DFT results

| Formula | Space group | Theory | Result |
|---|---|---|---|
| SrHfSnS5 | P2_1/m, no. 11 | DFT (r2SCAN) | V/N 23.9 Å^3/atom |
| TiGe | Pnma, no. 62 | DFT (r2SCAN) | shear modulus G 78 GPa; Young modulus 198 GPa |
| MoBO3 | R-3c, no. 167 | hybrid DFT (HSE06) | calculated Eg^dir 3.29 eV; D_calc 5.16 g/cm^3 |
| LiZr2S3 | P3_1, no. 144 | DFT (r2SCAN) | D_calc 4.54 g/cm^3; energy above the lowest-energy combination of other phases -3 meV atom⁻¹; cohesive energy 5.43 eV atom⁻¹; DOS(EF) 0.06 per eV per atom |
| AuTaO4 | C2/c, no. 15 | r2SCAN+rVV10 | V/N 12.9 Å^3/atom |
| TiGeMoO6 | P4_2nm, no. 102 | r2SCAN+U | heat of formation -2.39 eV atom⁻¹ |
| ScTiPt2 | P21/m | DFT (r2SCAN) | net spin moment 0.00 μB per atom |
| ZrNb5C5 (201) surface | C2/m, no. 12 | DFT (r2SCAN) | surface energy σ 2.32 J/m^2 |
| CoBi3 | P2/c, no. 13 | r2SCAN+rVV10 | D_calc 10.34 g/cm^3; energy above the lowest-energy combination of other phases 189 meV atom⁻¹; cohesive energy 2.97 eV atom⁻¹; DOS(EF) 0.53 per eV per atom |
| Mo2SiO6 | P2_1/c, no. 14 | DFT (r2SCAN) | D_calc 5.40 g/cm^3; energy above the lowest-energy combination of other phases 130 meV atom⁻¹; cohesive energy 5.95 eV atom⁻¹ |
| Fe6CoGe | R-3m, no. 166 | DFT (r2SCAN) | V/N 11.8 Å^3/atom |
| Y2MgO4 | Pbca, no. 61 | DFT (r2SCAN) | D_calc 4.94 g/cm^3; energy above the lowest-energy combination of other phases 174 meV atom⁻¹; cohesive energy 6.49 eV atom⁻¹ |